Computed values

Q: What does r²SCAN shifted to the HSE06 gap give for BaAuScSe2S [Cmcm]?
A: The index of refraction for a-polarized light (589 nm) is 3.13, the refractive index at 589 nm for light polarized along b is 2.97 and the refractive index n in the crystallographic c direction at λ = 589 nm is 3.18.

Q: What does r²SCAN+U give for V<sub>2</sub>O<sub>3</sub>(OH) [No. 6]?
A: The T<sub>CW</sub> is 109 K.

Q: What does r2SCAN give for LaAgO<sub>3</sub> [No. 167]?
A: The logarithmic volume derivative of the magnetic moment is 7.19 and the bulk modulus is 148 GPa.

Q: What does r2SCAN give for Ti<sub>4</sub>Sn<sub>2</sub>N [No. 55]?
A: The V/N is 16.7 A^3/atom.

Q: What does r2SCAN give for Mo2N [Pmm2]?
A: The 4d orbital population per Mo atom (occupied states) is 4.8, the occupied Mo 4d band center relative to the Fermi level is -3.13 eV, the 2p orbital population per N atom (occupied states) is 4.0 and the occupied N 2p band center relative to the Fermi level is -6.31 eV.

Task: estimate the HSE06 result for Tl<sub>2</sub>PuS<sub>3</sub> [No. 11].
Answer: computed E<sub>gap</sub> 0.94 eV

Task: estimate the r2SCAN result for K2SrAcO4 [P2/m].
Answer: average QTAIM charge of K 0.81 e, average QTAIM charge of Sr 1.57 e, average QTAIM charge of Ac 2.18 e and average QTAIM charge of O -1.34 e

Task: estimate the r²SCAN shifted to the HSE06 gap result for TlCrS<sub>2</sub> [No. 160].
Answer: refractive index in the long-wavelength limit 3.11, high-frequency dielectric constant ε<sub>∞</sub> 9.70, refractive index at 589 nm 3.89, long-wavelength Δn 0.107, birefringence value (Δn) at λ = 589 nm 0.539 and photon energy hν at the 1 per micron onset of direct absorption 2.01 eV

Task: estimate the r²SCAN+U result for LuTiO<sub>3</sub> [No. 62].
Answer: electron effective mass m<sub>e</sub>* along the c direction 2.0 m_0, electron effective mass along the a axis 2.9 m_0 and electron effective mass along b 7.0 m_0

Q: What does r2SCAN give for Li<sub>2</sub>Co<sub>12</sub>P<sub>7</sub> [No. 174]?
A: The nearest-neighbour Co–P distance is 2.11 angstrom and the nearest-neighbour Li–P distance is 2.69 angstrom.

Task: estimate the r2SCAN result for Ta4C2PS [P-6m2].
Answer: magnitude of the S quadrupole coupling constant 7.27 MHz and highest zero-field quadrupole resonance frequency of the S nuclei 3.63 MHz

Task: estimate the HSE06 result for Eu<sub>4</sub>B<sub>4</sub>O<sub>11</sub>F<sub>2</sub> [No. 15].
Answer: computed smallest direct gap 2.83 eV